r²SCAN predicts that WMn2Co4Ge [I41/amd, #141] has an E_form of -0.2 eV/atom.
r²SCAN gives SrEuSe2 [I41/amd, #141] a magnetic moment of 1.8 μB/atom.
r²SCAN predicts that breathing pyrochlore CuInCr4S8 has a magnetic moment of 0.0 μB/atom.
r2SCAN+rVV10 gives BiSn2Se2I3 [C2/m] an E_form of -0.5 eV/atom.
r²SCAN gives SbAsO3 [P21/c, #14] a ρ_calc of 4.49 g cm⁻³, a decomposition energy (negative if stable) of 34 meV per atom and a cohesion energy of 4.11 eV/atom.
LDA against the same mixture gives Zr2AlN MAX phase (compare: mixture) a LDA energy relative to the mixture of competing phases of 25 meV per atom.
HSE predicts that NaGaS2 [I-42d, #122] has a calculated Eg^dir of 3.80 eV.
r2SCAN+U gives FeThI5Br [P-1, #2] a ρ_calc of 4.42 g cm⁻³ and a decomposition energy (negative if stable) of 46 meV per atom.
r²SCAN gives KNaAg2O4 [Pmmn] a ρ_calc of 4.35 g cm⁻³ and a cohesion energy of 3.13 eV/atom.
PBEsol with Hubbard-I f levels predicts that GdFeSi [P4/nmm, #129] has a calculated electronic gap Eg in the Hubbard-I treatment, where it is closed or a 4f state defines it of 0.0 eV.
r²SCAN gives RbTlS [P63/mmc, #194] an E_form of -0.7 eV/atom.
r2SCAN+rVV10 gives NaPd4P2 [Cmmm] an E_form of -0.5 eV/atom.
GGA-PBE predicts that layered perovskite KLaTiO4 has an E_form of -3.0 eV/atom.
Measurements on PdBi (sobolevskite, P63/mmc) find a density of 11.88 g/cm³ (X-ray density). r²SCAN gives PdBi [C2/m] a ρ_calc of 11.70 g cm⁻³, a decomposition energy (negative if stable) of 67 meV per atom, a cohesion energy of 3.42 eV/atom and a DOS(EF) of 0.47 per eV per atom.
GGA-PBE predicts that Ce2Os3Ir [P63/mmc, #194] has an E_form of -0.3 eV/atom.
r²SCAN predicts that HfCrP [Pnma, #62] has an E_form of -0.9 eV/atom.
r²SCAN predicts that Ti5ReSi4 [P4/m] has an average volume per atom of 15 Å^3/atom.
r²SCAN predicts that LiFeF4 [P21/c, #14] has a magnetic moment of 0.0 μB/atom.
r²SCAN predicts that Sr2SiS4 [P21/m, #11] has a magnetic moment of 0.0 μB/atom.
HSE06, on r2SCAN+rVV10's cells predicts that Cs2MgSiTe4 [I-42m, #121] has a HSE06 bandgap pressure coefficient dE_g/dP of -120.9 meV per GPa.
r²SCAN predicts that PdCuPb [Cmcm, #63] has a ρ_calc of 11.69 g cm⁻³, a decomposition energy (negative if stable) of 97 meV per atom, a cohesion energy of 3.70 eV/atom and a DOS(EF) of 0.34 per eV per atom.
the RPA on the volume (on PBEsol's orbitals) gives Mg4P2Te [Fd-3m, #227] a RPA atomic volume of 24.45 Å^3/atom.
r²SCAN gives Ti2Al3B4 [P3m1, #156] a ρ_calc of 3.58 g cm⁻³, a decomposition energy (negative if stable) of 104 meV per atom, a cohesion energy of 5.63 eV/atom and a DOS(EF) of 0.20 per eV per atom.
PBEsol+DMFT at 600 K with no U on the anions gives Rb2NiF5 [P4/mmm, #123] (double counting: following, kelvin: 600) a magnetic-ion contribution to the states at the poorer edge of the DMFT gap (0 if there is no gap or a wide band sets it) of 0.0 %.